DFT results

formula	symmetry	theory	remark	formation energy per atom [eV per atom]
HgS2Te4Zn5	P3m1, #156	WC	doubtful: it includes the strain energy of another functional's geometry	-0.41
MnCu2Ga	P4/mmm	r2SCAN+rVV10	not the ground state; doubtful: it includes the strain energy of another functional's geometry	-0.11
Al2GaN4Sc	Cmmm, #65	LDA	-	-1.42
AlCu2Ni	I-4m2, #119	MACE-MPA-0 (machine-learned potential)	-	-0.28